Computed values

Q: What does PBEsol+DMFT give for the (10-10) facet of hexagonal barium chromium sulfide (BaCrS<sub>3</sub>) (P6<sub>3</sub>/mmc, no. 194) (film thickness 5.7 Å)?
A: The calculated bandgap is 0.0 eV.

Task: estimate the LDA result for a neutral silicon vacancy (next to 3 Al and 6 Y) in trigonal yttrium aluminum silicide (YAlSi) (P31m, no. 157) (27 atoms per supercell).
Answer: near-Fermi-level density of states (DOS, window half-width ≈ 0.4 eV) 0.529 states/eV per atom

Q: What does PBEsol give for the Cd3SSeTe(10-10) surface (P63mc) (7.5 Å thin film)?
A: The ionization potential is 5.3 eV.

Q: What does EV93 give for P substituting for O (4-fold site) in Li2HfTeO6 (R3) (1 in 24)?
A: The net μ<sub>spin</sub> per cell is 0.999 μ_B and the highest spin magnetic moment among all atomic sites is 0.362 μ_B.

Task: estimate the GW (G₀W₀@r2SCAN) result for silver incorporated on the sodium sublattice in trigonal sodium barium gallium fluoride (NaBaGaF<sub>6</sub>) (P312, no. 149) (on 1 of 6 sublattice sites).
Answer: calculated widest DOS gap near the Fermi level E<sub>F</sub> 7.311 eV and calculated energy of the lowest unoccupied state relative to the highest occupied state 7.311 eV

Task: estimate the r2SCAN result for the (010) surface of Mg2Y3Au3Zn (Amm2) (19.5 Å film).
Answer: near-Fermi-level density of states (DOS, window half-width ≈ 0.2 eV) 0.786 states/eV per atom

Task: estimate the HSE06 result for the (110) facet of tetragonal strontium lead telluride (Sr<sub>3</sub>PbTe<sub>4</sub>) (P4/mmm, no. 123) (film thickness 16.4 Å).
Answer: E<sub>vac</sub> − E<sub>CBM</sub> 2.9 eV

Task: estimate the HSE06 result for a (110)-oriented tetragonal Sn<sub>2</sub>Pb<sub>2</sub>SSe<sub>3</sub> surface (P4mm, no. 99) (film thickness 11.9 Å).
Answer: calculated direct band gap 1.120 eV

Task: estimate the r2SCAN result for tin incorporated on the silicon sublattice (12-fold site) in trigonal Nb<sub>2</sub>Cr<sub>2</sub>C<sub>3</sub>Si (P3m1, no. 156) (16.7% Sn doping).
Answer: unit cell dimension a 3.089 Å, c-axis lattice parameter 22.47 Å, average distance from the impurity site to the 12 nearest atoms 2.964 Å and lattice volume change on a per-atom basis 1.357 %

Task: estimate the r2SCAN+rVV10 result for molybdenum incorporated on the ruthenium sublattice in CsCl-type ruthenium aluminide (on 1 of 16 sublattice sites).
Answer: ΔE<sub>sub</sub> 1.2 eV

Q: What does LDA give for orthorhombic Ir-Sn-Pb compound IrSn<sub>3</sub>Pb (Aem2, no. 39)?
A: The near-Fermi-level density of states (DOS, window half-width ≈ 0.4 eV) is 0.408 states/eV per atom.

Q: What does r2SCAN give for iodine incorporated on the tellurium sublattice in tetragonal GaPd<sub>7</sub>As<sub>2</sub>Te<sub>2</sub> (I4/mmm, no. 139) (on 1 of 4 sublattice sites) (remark: doubtful: two programs disagree under PBEsol)?
A: The c-axis lattice parameter is 29.15 Å.